Relaxed structures from a DFT study of Zn on Si's site next to interstitial O in Si (Fd-3m)

They can include metastable forms and reference structures, such as a clean host or a free molecule. Learned potentials proposed many of the starting structures, and made any amorphous part.

A periodic cell (OSi215Zn, charge -2), relaxed in HSE06:
217
Lattice="16.3327 0 0 0 0 16.3327 0 -16.3327 0" pbc="T T T"
Si 0.678 -15.651 0.682
Si 11.58 -15.651 0.684
Si 6.131 -15.646 0.696
Si 3.402 -12.925 0.69
Si 8.85 -12.928 0.684
Si 14.293 -12.937 0.677
Si 0.682 -10.222 0.666
Si 6.123 -10.204 0.684
Si 11.567 -10.21 0.678
Si 3.402 -7.48 0.682
Si 8.842 -7.483 0.68
Si 14.286 -7.498 0.673
Si 0.678 -4.762 0.678
Si 6.117 -4.759 0.687
Si 11.558 -4.763 0.668
Si 3.398 -2.038 0.686
Si 8.842 -2.036 0.695
Si 14.291 -2.039 0.677
Si 10.21 -14.294 2.042
Si 15.652 -14.293 2.049
Si 2.04 -11.567 2.048
Si 7.483 -11.57 2.044
Si 12.925 -11.579 2.036
Si 15.642 -8.884 2.004
Si 4.76 -8.843 2.046
Si 10.201 -8.85 2.038
Si 2.038 -6.122 2.041
Si 7.477 -6.123 2.043
Si 12.912 -6.134 2.021
Si 10.197 -3.406 2.035
Si 15.646 -3.404 2.039
Si 2.034 -0.68 2.05
Si 4.759 -14.29 2.053
Si 4.754 -3.401 2.051
Si 7.481 -0.679 2.051
Si 12.939 -0.68 2.051
Si 0.682 -7.55 3.338
Si 3.395 -15.652 3.415
Si 8.841 -15.651 3.401
Si 14.303 -15.656 3.425
Si 0.682 -12.931 3.411
Si 6.122 -12.929 3.41
Si 11.569 -12.937 3.405
Si 3.402 -10.206 3.409
Si 8.842 -10.208 3.406
Si 14.286 -10.215 3.39
Si 6.116 -7.479 3.409
Si 11.56 -7.489 3.399
Si 3.386 -4.753 3.418
Si 8.837 -4.761 3.403
Si 14.271 -4.778 3.376
Si 0.67 -2.044 3.41
Si 6.119 -2.037 3.408
Si 11.548 -2.042 3.384
Si 15.612 -6.239 4.649
Si 12.892 -3.416 4.729
Si 2.029 -14.301 4.784
Si 7.481 -14.295 4.767
Si 12.93 -14.291 4.774
Si 4.759 -11.569 4.77
Si 10.2 -11.578 4.763
Si 15.646 -11.561 4.756
Si 12.911 -8.867 4.754
Si 2.038 -8.847 4.766
Si 7.477 -8.845 4.765
Si 4.753 -6.117 4.772
Si 10.194 -6.128 4.76
Si 2.007 -3.41 4.785
Si 7.479 -3.399 4.769
Si 4.751 -0.692 4.771
Si 10.196 -0.678 4.756
Si 15.66 -0.689 4.797
Si 0.614 -4.909 5.979
Si 6.118 -15.652 6.131
Si 11.552 -15.657 6.118
Si 3.401 -12.928 6.135
Si 8.839 -12.931 6.129
Si 14.301 -12.92 6.12
Si 0.678 -10.211 6.126
Si 6.117 -10.202 6.129
Si 11.558 -10.221 6.126
Si 3.386 -7.471 6.135
Si 8.837 -7.485 6.127
Si 14.27 -7.513 6.11
Si 6.115 -4.755 6.134
Si 11.55 -4.768 6.12
Si 3.385 -2.029 6.148
Si 8.843 -2.039 6.128
Si 14.214 -2.041 6.088
Si 0.693 -15.657 6.179
Si 15.474 -3.637 7.252
Si 10.207 -14.285 7.487
Si 15.623 -14.287 7.494
Si 4.81 -14.242 7.498
Si 2.033 -11.573 7.498
Si 12.927 -11.573 7.487
Si 7.497 -11.547 7.487
Si 10.197 -8.853 7.482
Si 4.754 -8.838 7.488
Si 15.646 -8.849 7.484
Si 12.892 -6.159 7.473
Si 2.007 -6.103 7.478
Si 7.479 -6.119 7.489
Si 4.755 -3.392 7.496
Si 10.209 -3.395 7.493
Si 7.485 -0.675 7.493
Si 2.162 -0.583 7.547
Si 12.917 -0.648 7.487
O 0.421 -2.942 7.946
Si 14.296 -15.66 8.843
Si 14.29 -10.212 8.85
Si 0.67 -7.478 8.844
Si 11.548 -7.504 8.846
Si 8.843 -4.76 8.849
Si 14.214 -4.8 8.848
Si 3.478 -15.556 8.89
Si 8.851 -15.647 8.853
Si 0.681 -12.946 8.857
Si 6.156 -12.893 8.858
Si 11.558 -12.919 8.859
Si 3.399 -10.202 8.85
Si 8.842 -10.193 8.852
Si 6.119 -7.48 8.851
Si 3.385 -4.741 8.859
Si 6.121 -2.03 8.858
Si 11.58 -2.038 8.851
Si 0.912 -1.826 9.062
Si 7.502 -14.275 10.217
Si 12.933 -14.298 10.168
Si 15.652 -11.577 10.211
Si 4.776 -11.545 10.217
Si 10.205 -11.55 10.206
Si 2.034 -8.839 10.209
Si 7.481 -8.837 10.209
Si 12.939 -8.837 10.209
Si 4.751 -6.117 10.196
Si 10.196 -6.132 10.21
Si 15.66 -6.091 10.199
Si 7.485 -3.395 10.213
Si 12.917 -3.401 10.24
Si 4.789 -0.653 10.235
Si 10.216 -0.677 10.211
Zn 15.636 -0.647 10.241
Si 2.054 -14.266 10.258
Si 2.162 -3.341 10.305
Si 11.594 -15.656 11.565
Si 0.697 -15.641 11.58
Si 6.148 -15.632 11.589
Si 14.299 -12.958 11.562
Si 3.419 -12.9 11.576
Si 8.863 -12.919 11.578
Si 0.678 -10.207 11.57
Si 6.131 -10.192 11.575
Si 11.58 -10.204 11.57
Si 3.395 -7.474 11.569
Si 8.841 -7.488 11.57
Si 14.303 -7.463 11.565
Si 6.118 -4.758 11.569
Si 11.552 -4.77 11.564
Si 0.693 -4.709 11.564
Si 8.851 -2.035 11.574
Si 14.297 -2.045 11.561
Si 3.478 -1.998 11.665
Si 4.765 -14.279 12.942
Si 10.226 -14.295 12.926
Si 15.695 -14.289 12.932
Si 2.042 -11.559 12.941
Si 7.489 -11.563 12.933
Si 12.944 -11.581 12.917
Si 4.759 -8.836 12.931
Si 10.21 -8.847 12.927
Si 15.652 -8.839 12.928
Si 2.029 -6.104 12.92
Si 7.481 -6.121 12.926
Si 12.93 -6.114 12.93
Si 10.207 -3.401 12.936
Si 15.623 -3.394 12.934
Si 7.502 -0.672 12.946
Si 12.933 -0.72 12.923
Si 4.81 -3.39 12.979
Si 2.054 -0.63 12.955
Si 14.299 -15.659 14.263
Si 3.419 -15.645 14.321
Si 8.863 -15.643 14.302
Si 0.674 -12.919 14.302
Si 6.128 -12.923 14.298
Si 11.58 -12.931 14.29
Si 3.402 -10.198 14.296
Si 8.85 -10.205 14.293
Si 14.293 -10.211 14.284
Si 0.682 -7.477 14.29
Si 6.122 -7.478 14.292
Si 11.569 -7.483 14.284
Si 3.401 -4.753 14.293
Si 8.839 -4.759 14.29
Si 14.301 -4.768 14.301
Si 0.681 -2.031 14.275
Si 6.156 -2.03 14.328
Si 11.559 -2.029 14.302
Si 12.944 -14.304 15.64
Si 10.211 -11.572 15.649
Si 12.925 -8.852 15.642
Si 10.2 -6.126 15.643
Si 2.033 -3.39 15.648
Si 12.927 -3.401 15.648
Si 15.652 -0.677 15.644
Si 2.042 -14.28 15.662
Si 7.489 -14.288 15.658
Si 4.762 -11.564 15.657
Si 15.653 -11.569 15.652
Si 2.04 -8.84 15.654
Si 7.483 -8.844 15.651
Si 4.759 -6.119 15.652
Si 15.646 -6.133 15.66
Si 7.497 -3.402 15.674
Si 4.776 -0.672 15.676
Si 10.205 -0.682 15.671
